Q: What does r2SCAN+U give for Ba3WO6 (I41/a)?
A: The ρ is 7.06 g/cm^3 and the decomposition energy ΔEd (compound minus competing phases) is -28 meV/atom.

Task: estimate the r²SCAN result for MgGe (No. 62).
Answer: ρ 4.04 g/cm^3, E_coh 2.93 eV per atom and density of states at the Fermi level 0.198 per eV per atom

Task: estimate the r²SCAN result for Na4Li3Se (No. 129).
Answer: ρ 1.36 g/cm^3, decomposition energy ΔEd (compound minus competing phases) 64 meV/atom, E_coh 1.92 eV per atom and density of states at the Fermi level 0.26 per eV per atom

Q: What does r2SCAN+rVV10 give for YInSe3 (R3m)?
A: The ρ is 5.12 g/cm^3, the decomposition energy ΔEd (compound minus competing phases) is 26 meV/atom and the E_coh is 4.43 eV per atom.